Computed values

organosilicate glass (SiCOH) with one methyl group to three Si (modelled as Si30C10O55H30), reaction Si-CH3 + H2S → Si-SH + CH4 of one molecule with one Si-CH3 bond, lowest found in a search over such bonds by rev-vdW-DF2 on r²SCAN+rVV10 geometries (remark: barely checked against measurements; the glass is a bond-switching model; probably about 0.2 eV too low, to judge by coupled cluster on molecules) => saddle-point energy (isolated molecule + pristine glass taken as zero) 1.90 eV
hydrogenated amorphous silicon, with 10% H (modelled as H12Si108), reaction Si-H + CH3OH → Si-OCH3 + H2 of one molecule with one Si-H bond, at one 1.5 Å bond picked for a low transition state, with the attacked Si bonded to H at 1.50, Si at 2.32, Si at 2.36 and Si at 2.37 Å, and the leaving H to 1 Si by r²SCAN+rVV10 (remark: barely checked against measurements; a learned potential made the glass; some cells of the glass have a lower form; probably about 0.2 eV too low, to judge by coupled cluster on molecules) => saddle-point energy (isolated molecule + pristine glass taken as zero) 1.25 eV
Si$_{4}$O$_{5}$N$_{2}$ glass, reaction Si-N + HCl → Si-Cl + H-N of one molecule with one Si-N bond, one representative scissile bond of 1.73 Å making angles of 107° and 129° at N, first shells: 2 O and 2 N around the attacked Si, 3 Si around the leaving N by PBE0-D3(BJ) on r²SCAN+rVV10 geometries (remark: barely checked against measurements; a learned potential made the glass; probably about 0.2 eV too low, to judge by coupled cluster on molecules; the attacked bond doesn't fully break) => saddle-point energy (isolated molecule + pristine glass taken as zero) 1.35 eV, E$_{act}$ with respect to the molecule's most favorable state next to the bond 1.81 eV
amorphous Si2N2O, reaction Si-N + H2S → Si-SH + H-N of one molecule with one Si-N bond, at one 1.87 Å bond picked for a low transition state and for a low product, with the attacked Si bonded to 1 O and 3 N, and the leaving N to 3 Si at angles of 89° and 153° to the bond by r²SCAN on r²SCAN+rVV10 geometries (remark: barely checked against measurements; a learned potential made the glass; probably about 0.2 eV too low, to judge by coupled cluster on molecules; a higher saddle may lie on the way) => saddle-point energy (isolated molecule + pristine glass taken as zero) 1.89 eV, E$_{act}$ with respect to the molecule's most favorable state next to the bond 1.07 eV
Na$_{2}$Si$_{2}$O$_{5}$ glass, reaction Na-O + NH3 → Na-NH2 + H-O of one molecule with one Na-O bond, a single bond of length 2.27 Å selected for low TS energy, target Na bound to 4 O, departing O bound to 1 Si plus 3 Na at 88°, 120° and 139° from the bond by r²SCAN on r²SCAN+rVV10 geometries (remark: barely checked against measurements; a learned potential made the glass; other bonds change too; probably about 0.2 eV too low, to judge by coupled cluster on molecules; the search is unsure in glasses with a metal; includes a lasting rearrangement of the glass; a higher saddle may lie on the way) => saddle-point energy (isolated molecule + pristine glass taken as zero) 0.59 eV
amorphous InGaZnO4, reaction In-O + NH3 → In-NH2 + H-O of one molecule with one In-O bond, at one 2.14 Å bond picked as typical, with the attacked In bonded to 6 O, and the leaving O to 1 Ga and 2 In at angles of 120° and 131° to the bond by r²SCAN on r²SCAN+rVV10 geometries (remark: barely checked against measurements; a learned potential made the glass; other bonds change too; probably about 0.2 eV too low, to judge by coupled cluster on molecules; the search is unsure in glasses with a metal) => saddle-point energy (isolated molecule + pristine glass taken as zero) 2.41 eV, E$_{act}$ with respect to the molecule's most favorable state next to the bond 0.42 eV
2×1-reconstructed Si$_{0.5}$Ge$_{0.5}$(100) surface, one Cl per dimer atom, etch step (*Si)SiCl3 + Cl(g) → *Si• + SiCl4(g) (Cl• breaking the last Si-Si back bond; once the site has reacted with 2 Cl2), site with one Si initially bonded to three Cl (2.05, 2.06, 2.06 Å) and one Si (2.46 Å), cell area 1.22 nm² by RPBE//r²SCAN+rVV10 (remark: r2SCAN+rVV10 missed its lab check on barriers; includes the strain of a crowded layer; one random arrangement of the alloy; semilocal DFT tends to lower or remove radicals' barriers; without the halogen atom's spin-orbit coupling) => transition-state energy vs. reactants at infinite separation 0.31 eV
amorphous SiOCN with 11% H (modelled as Si40O40N18C10H14), reaction Si-N + H2S → Si-SH + H-N of one molecule with one Si-N bond, at one 1.81 Å bond picked as typical, with the attacked Si bonded to 2 O and 2 N, and the leaving N to 3 Si at angles of 106° and 127° to the bond by r²SCAN+rVV10 (remark: barely checked against measurements; the glass is a bond-switching model; probably about 0.2 eV too low, to judge by coupled cluster on molecules) => saddle-point energy (isolated molecule + pristine glass taken as zero) 2.06 eV, E$_{act}$ with respect to the molecule's most favorable state next to the bond 2.46 eV